DFT results

NaK<sub>3</sub>P<sub>2</sub>O<sub>6</sub>F<sub>2</sub> (P-3m1) was studied in r²SCAN, where its net moment equals 0.0 μB/atom.